When the gas-phase oxidative addition RhCp + HI → RhHCpI is calculated with PBE0-D3(BJ)//ωB97X-D3(BJ) (remark: the same calculation in ωB97M-V missed its lab check on activation energies), the activation enthalpy at 298 K (from separated reactants, triplet path) is -71.5 kJ/mol.

We ran B2GP-PLYP-D3(BJ)//ωB97X-D3(BJ) on the gas-phase dissociation Zr(tBu)Cl3 → Zr(tBu)Cl2 + Cl (remark: not checked against measurements) and found that its bond dissociation energy at 0 K is 5.14 eV.

We ran DD-RSH-CAM on a ruthenium interstitial defect in alpha-GeTe (remark: a lower state may be missing; a further charge may be stable; this method missed its lab check) and found that its highest stable charge is 0.00 e.

When the reaction [C5H4N]* + HfCp(NMe2)3 → NMe2* + [C5H4N]Hf(C5H5)(NMe2)2* (HfCp(NMe2)3 = (cyclopentadienyl)tris(dimethylamido)hafnium) at a full inhibitor layer of pyridine (bound by pyridine → C5H4N* + ½ H2; 4.7 per nm²), less one molecule per cell, on clean (111) facet of Cu (1.48 nm² cell, gas at 10 Pa) is calculated with transition-state theory on optB88-vdW//r2SCAN+rVV10 (remark: not checked against measurements; a surface atom is drawn up, over an unknown barrier; from a constrained structure, not a true saddle; the final products' energy is unknown; with estimated vibrations), the log10 of the net rate per site in s⁻¹, ignoring competing reactions (150 °C) is -25.5, the log10 of the net rate per site in s⁻¹, ignoring competing reactions (250 °C) is -21.2 and the log10 of the net rate per site in s⁻¹, ignoring competing reactions (350 °C) is -18.1.

When an N atom (bonded to 2 H and C, and to Mo of the surface) of intact adsorbed aniline on Mo(110) with half a monolayer of O adsorbed at three-fold hollows in a (2×1) pattern (coverage 0.89 per nm²) is calculated with r2SCAN+rVV10, the bond length N-H is 1.02 Å, the bond length N-C is 1.44 Å, the bond length N-Mo (to the surface) is 2.40 Å and the height above the adsorbate-free surface's top heavy atom is 1.3 Å.

We ran ωB97M-V//r2SCAN+rVV10 on the etch step (*Si)2(*SiH)SiH + Br2(g) → (*Si)2SiHBr + *SiHBr (Br2 breaking the Si-Si dimer bond) on Si(100)-(2×1), with one H on each dimer atom (1.18 nm² cell) (remark: r2SCAN+rVV10 missed its lab check on barriers; a lower path may exist) and found that its activation barrier (from the adsorbed state) is 0.78 eV, its transition-state energy (relative to the separated reactants) is 0.57 eV, its reverse barrier is 3.32 eV and its overall barrier (largest rise from any state to a later one) is 0.78 eV.

When an indium dopant on a hafnium site in HfO$_2$ (Pca2$_1$, No. 29) is calculated with DD-RSH-CAM (remark: this method missed its lab check), the transition level above valence band (+1/-1) is 1.55 eV and the transition level below conduction band (+1/-1) is 5.55 eV.

We ran PBEsol ΔSCF on r2SCAN+rVV10 geometries on a surface Ga atom (bonded to 3 O, and to Br of the adsorbate; 1.1 Å below the adsorbate-free surface's top heavy atom) beside reacted HBr (split into Br (on Ga) and H (on O)) on a-InGaZnO$_4$ (6.9 OH/nm²) (coverage 0.86 per nm²) (remark: its lab check passed, but had no case like this; one small patch, and a learned potential made the glass; the surface is metastable, as it has a lower form; its calibration, in a metal, may not carry over; other products may be lower) and found that its core-level Ga 2p3/2 binding energy (from the vacuum level of the adsorbate-free surface, calibrated to one measured line) is 1122.22 eV.